Computed values

At the RPBE//rev-vdW-DF2 level, the reaction HI* → H* + I* on Ru(0001) precovered with 1.3 dmpd per nm² (1.59 nm² cell, dmpd: 2,4-dimethylpentadienyl) (remark: the clean surface's value is doubtful; the saddle is mainly another motion than the bond's breaking; the clean surface's cell may differ in width) shows an energy of the transition state less that on the clean surface, both relative to the gas of 0.28 eV.

At the optB88-vdW//rev-vdW-DF2 level, SiHCl3(ads) → SiHCl2(ads) + Cl(ads) on Si-terminated Mo3Si(110), CO-precovered at 3.0 nm⁻² (1.35 nm² cell) (remark: the same calculation in rev-vdW-DF2 missed its lab check on clean surfaces' barriers; DFT didn't follow the whole path; the clean surface's value is doubtful) shows an energy of the transition state less that on the clean surface, both relative to the gas of 0.00 eV.

At the r²SCAN+rVV10//rev-vdW-DF2 level, the reaction Ir(CH2CHCHCH2)(Cp)* → Ir(Cp)* + CH2CHCHCH2* on Ir(111) precovered with 7.4 O per nm² (1.61 nm² cell) (remark: the same calculation in rev-vdW-DF2 missed its lab check on clean surfaces' barriers; DFT didn't follow the whole path; the clean surface's value is doubtful; it binds differently on the clean surface) shows an energy of the transition state less that on the clean surface, both relative to the gas of 0.44 eV.

At the rev-vdW-DF2 level, the reaction Si3H8* → SiH3SiHSiH3* + H* on Si-terminated MnP-type RhSi(011) (axes b < a < c) precovered with 4.4 PF3 per nm² (1.58 nm² cell) (remark: this method missed its lab check on clean surfaces' barriers; the clean surface was searched harder than the layer; it binds differently on the clean surface) shows an energy of the transition state less that on the clean surface, both relative to the gas of 0.40 eV.

According to optB88-vdW//rev-vdW-DF2, ScCl3(ad) → ScCl2(ad) + Cl(ad) on Al/Sc-terminated Al3Sc(111) precovered with C2H5 at 5.2 × 10¹⁴ cm⁻² (1.16 nm² cell) (remark: the same calculation in rev-vdW-DF2 missed its lab check on clean surfaces' barriers; the saddle has no imaginary mode on a rigid slab; the layer rearranges into a higher form than its reference, and a lower one may exist; getting through the layer probably has a higher barrier; it binds differently on the clean surface) has an energy of the transition state less that on the clean surface, both relative to the gas of 1.63 eV.

At the RPBE//rev-vdW-DF2 level, the reaction Rh(hfac)(CO)2* → Rh(CO)2* + hfac* on Rh(211) precovered with 5.6 O per nm² (1.78 nm² cell, hfac: hexafluoroacetylacetonate) (remark: it binds differently on the clean surface; DFT didn't follow the whole path; the clean surface's value is doubtful) shows an energy of the transition state less that on the clean surface, both relative to the gas of 2.21 eV.

According to r²SCAN+rVV10//rev-vdW-DF2, the surface reaction Cu(hfac)(cod)* -> Cu(cyclo[CH2CH2CHCHCH2CHCHCH])(hfac)* + H* over the Al-terminated (001) surface of θ-phase CuAl2 precovered with 3.8 C2H5 per nm² (1.83 nm² cell, cod: 1,5-cyclooctadiene, hfac: hexafluoroacetylacetonate) (remark: the same calculation in rev-vdW-DF2 missed its lab check on clean surfaces' barriers; the surface itself rearranges; the layer rearranges into a higher form than its reference, and a lower one may exist; it binds differently on the clean surface) has an energy of the transition state less that on the clean surface, both relative to the gas of 0.55 eV.

At the RPBE//rev-vdW-DF2 level, the SiH3Cl* → SiH2Cl* + H* step on a NiSi(111) slab with Ni/Si termination and 1.9 Me-amd per nm² already adsorbed (1.54 nm² cell, Me-amd: N,N'-dimethylacetamidinate) (remark: the layer rearranges into a higher form than its reference, and a lower one may exist; the search may have missed a lower arrangement of the layer; the barrier may be too low, as DFT didn't follow the whole path; getting through the layer probably has a higher barrier; the clean surface's cell may differ in width; the clean surface's value is doubtful; it binds differently on the clean surface) shows an energy of the transition state less that on the clean surface, both relative to the gas of -0.33 eV.

According to RPBE//rev-vdW-DF2, the reaction CoCp(CO)2* → Co(cyclo[CCHCHCHCH])(CO)2* + H* on Si-terminated CoSi2(111) precovered with 3.4 (Cp) per nm² (1.49 nm² cell) (remark: the barrier may be far too high, as the path may not begin at the reactant's lowest pose; the surface itself rearranges; the layer rearranges into a higher form than its reference, and a lower one may exist; the search may have missed a lower arrangement of the layer; it binds differently on the clean surface) has an energy of the transition state less that on the clean surface, both relative to the gas of 2.84 eV.

At the rev-vdW-DF2 level, the reaction SiH3N(CH3)2* → SiH2N(CH3)2* + H* on Si-terminated C54-TiSi2(111) precovered with 1.7 C6H6 per nm² (1.82 nm² cell) (remark: this method missed its lab check on clean surfaces' barriers; the clean surface's cell may differ in width) shows an energy of the transition state less that on the clean surface, both relative to the gas of 0.00 eV.

According to optB88-vdW//rev-vdW-DF2, the reaction Ru(dmbd)(CO)3* → Ru(CO)3* + dmbd* on Al-terminated RuAl(100) precovered with 14.9 Al per nm² (1.61 nm² cell, dmbd: 2,3-dimethylbutadiene) (remark: the same calculation in rev-vdW-DF2 missed its lab check on clean surfaces' barriers; the barrier may be far too high, as the path may not begin at the reactant's lowest pose; the layer is metastable; only an estimate, as no saddle converged; the clean surface's value is doubtful; further bonds break past the saddle; it binds differently on the clean surface) has an energy of the transition state less that on the clean surface, both relative to the gas of 0.11 eV.

According to optB88-vdW//rev-vdW-DF2, the elementary step MoO2Br2* → MoO2Br* + Br* on CH3-covered Mo(321) with 7.2 preadsorbed CH3 per nm² (1.11 nm² cell) (remark: the same calculation in rev-vdW-DF2 missed its lab check on clean surfaces' barriers; the layer rearranges into a higher form than its reference, and a lower one may exist; the search may have missed a lower arrangement of the layer; the clean surface's value is doubtful; further bonds break past the saddle) has an energy of the transition state less that on the clean surface, both relative to the gas of 3.41 eV.

At the rev-vdW-DF2 level, the reaction SiH3N(CH3)2* → SiH2N(CH3)2* + H* on Si-terminated IrSi(011) (axes b < a < c) precovered with 3.8 PF3 per nm² (1.57 nm² cell) (remark: this method missed its lab check on clean surfaces' barriers; the layer rearranges into a higher form than its reference, and a lower one may exist; the clean surface's value is doubtful) shows an energy of the transition state less that on the clean surface, both relative to the gas of 1.08 eV.

According to optB88-vdW//rev-vdW-DF2, the reaction SiF4* → SiF3* + F* on Si-terminated PtSi(011) (axes b < a < c) precovered with 10.1 Si per nm² (1.58 nm² cell) (remark: the same calculation in rev-vdW-DF2 missed its lab check on clean surfaces' barriers; the clean surface was searched harder than the layer) has an energy of the transition state less that on the clean surface, both relative to the gas of -0.05 eV.

According to rev-vdW-DF2, the reaction Ni(CH2CHCH2)(Cp)* → Ni(CH2CHCH)(Cp)* + H* on Si-terminated NiSi2(111) precovered with 5.2 H per nm² (1.15 nm² cell) (remark: this method missed its lab check on clean surfaces' barriers; it binds differently on the clean surface) has an energy of the transition state less that on the clean surface, both relative to the gas of 0.10 eV.

At the optB88-vdW//rev-vdW-DF2 level, Ta–I bond cleavage in TaI* on Al-terminated Al3Ta(110) precovered to 9.3 C per nm² (1.4 nm² cell) (remark: the same calculation in rev-vdW-DF2 missed its lab check on clean surfaces' barriers; the layer has a lower arrangement that the search missed; the surface itself rearranges; counts from the reactant's rearranged layer; the search may have missed a lower arrangement of the layer; may include a further rebuilding of the surface) shows an energy of the transition state less that on the clean surface, both relative to the gas of -2.25 eV.